With r2SCAN, we obtain for Ta41Sb6Se10 (space group C2) a shear modulus of 36 GPa and a Young's modulus of 97 GPa.
Calculations on triclinic CaCuSe4O10 (space group P-1) with r2SCAN+U+rVV10 yield a shear modulus of 16 GPa and a Young's modulus of 39 GPa.
With r2SCAN, we obtain for Li3Ga2N3 (space group P3m1) a shear modulus of 98 GPa and a Young's modulus of 234 GPa.
Calculations on orthorhombic B2O3 (space group Cmcm) with r2SCAN yield a shear modulus of 42 GPa and a Young's modulus of 99 GPa. Experiment gives B2O3 (amorphous) a shear modulus of 6.4 GPa (solid-like (unrelaxed) modulus of the glass) and a Young's modulus of 17 GPa.
With r2SCAN, we obtain for tetragonal LaPt12 (space group I4/mmm) a shear modulus of 42.3 GPa and a Young's modulus of 119 GPa.
Calculations on CuMg2ScTe4 (space group I-4) with r2SCAN+rVV10 yield a shear modulus of 12 GPa and a Young's modulus of 32 GPa.
Calculations on cubic In3OTe (space group Pm-3m) with r2SCAN+rVV10 yield a shear modulus of 5 GPa and a Young's modulus of 14 GPa.
Calculations on orthorhombic MoIr5Pt3 (space group Imm2) with r2SCAN yield a shear modulus of 171 GPa and a Young's modulus of 436 GPa.